First-principles data

hexagonal ScZn2 (space group P-62m, #189) was studied in LDA (remark: doubtful: it includes the strain energy of another functional's geometry), where its enthalpy of formation equals -0.4 eV per atom.
Within r²SCAN, tetragonal Sc3Pt2Au (space group P4/mmm, #123) is found to have an atomic volume of 18 Å³/atom.
Within HSE06, 4H-Ge is found to have a lowest zone-center optical phonon frequency (negative if imaginary) of 52.54 cm-1.
Within r²SCAN, orthorhombic IrGaO4 (space group Cmmm, #65) is found to have a unit-cell parameter a of 6.318 Å, a lattice constant b of 6.421 Å, a cell length c of 3.070 Å, a mass density of 8.692 g/cc, a mean NN distance of 1.945 Å and a Ga–neighbour distance averaged over the 6 closest atoms of 1.976 Å.
CsRb2As (space group Fm-3m) was studied in PET-OMAD-S (machine-learned potential), where its polycrystalline shear modulus in the Voigt-Reuss-Hill approximation equals 7.29 GPa, its Hill-averaged Young's modulus equals 18.61 GPa, its elastic stiffness coefficient c11 equals 18.95 GPa, its elastic stiffness coefficient c12 equals 11.27 GPa, its elastic stiffness coefficient c44 equals 11.19 GPa and its ν (Hill average) equals 0.276.
Within r²SCAN, HgCd5S2Te4 (space group P3m1) is found to have a lowest zone-center optical phonon frequency (negative if imaginary) of 16.08 cm-1, a Tr(κL)/3 at 300 K of 1.417 W m-1 K-1, a 300 K lattice thermal conductivity (LTC) transverse to the c axis of 1.609 W m-1 K-1 and an orientation-averaged phonon thermal conductivity at 300 K for isotopically pure material of 1.427 W m-1 K-1.
tetragonal Fr2KInH2F4 (space group I4/mmm, #139) was studied in PBEsol, where its bulk modulus K equals 30 GPa.
monoclinic Mg2Zn2SnPbO8 (space group C2/m, #12) (in the Mg2Zn2SnGeO8 lattice) was studied in HSE06, where its computed minimum direct band gap equals 3.296 eV.
Within HSE06+D3(BJ), monoclinic ZrTiSe2S2 (space group P2/m, #10) is found to have an atomic volume of 21 Å³/atom.
KAlMo2O8 (space group P-3m1) was studied in LC-ωPBE, where its atomic volume equals 16 Å³/atom.
Within PBEsol, rhombohedral V3N2 (space group R-3c, #167) is found to have a resistivity ρ at 300 K of 46 μΩ·cm.
hexagonal ZnTe (space group P63/mmc, #194) was studied in r²SCAN, where its mass density equals 6.766 g/cc, its mean NN distance equals 2.872 Å, its unit-cell parameter a equals 4.053 Å, its cell length c equals 6.660 Å and its average distance from the Zn site to its 6 nearest neighbors equals 2.872 Å. When ZnTe (zincblende, F-43m) is measured, the density is 5.72 g/cm³ (300 K).
Within r²SCAN, tetragonal LiCd2GaS4 (space group I-42m, #121) (+3% biaxial strain in (001), no Poisson relaxation) is found to have a computed bandgap of 2.3 eV.
monoclinic La3Y2Si2O12 (space group C2/m, #12) was studied in PBEsol, where its enthalpy of formation equals -3.2 eV per atom.
Within rev-vdW-DF2, trigonal LaPtI (space group P-3m1, #164) (+1.5% (0001) biaxial strain) is found to have a lowest zone-center optical phonon frequency (negative if imaginary) of 43.13 cm-1.
Within r²SCAN, monoclinic Sc2Te3 (space group P21/m, #11) is found to have a computed bandgap of 0.6 eV.
Within r²SCAN, monoclinic V3Zn6Al2Ga (space group C2/m, #12) (at 6 GPa) is found to have an electronic DOS in a window of about ±0.4 eV centered on the Fermi energy of 0.316 states/eV per atom.
Within mTASK, monoclinic Ti2SSe3 (space group Pm, #6) is found to have an electronic DOS in a window of about ±0.2 eV centered on the Fermi energy of 0.056 states/eV per atom.
orthorhombic LaPd4Au (space group Cmmm, #65) was studied in HSE12s+SOC, where its electronic DOS in a window of about ±0.2 eV centered on the Fermi energy equals 0.222 states/eV per atom.
Within r2SCAN+SOC, orthorhombic Ta4NbMo (space group Amm2, #38) is found to have an atomic volume of 18 Å³/atom.
L12 Ni3Ge (-1.5% (111) biaxial strain) was studied in LDA, where its atomic volume equals 10 Å³/atom.
rhombohedral RhAl4 (space group R-3m, #166) was studied in HSE06, where its atomic volume equals 16 Å³/atom.
CuGa2AsS2 (space group I-4m2) (+1% uniaxial strain along [100]) was studied in PET-MAD-S 1.6+D3(BJ) (machine-learned potential), where its lowest zone-center optical phonon frequency (negative if imaginary) equals 71.67 cm-1.
tetragonal LaSc2Al3 (space group P4/mmm, #123) was studied in HSE06, where its atomic volume equals 22 Å³/atom.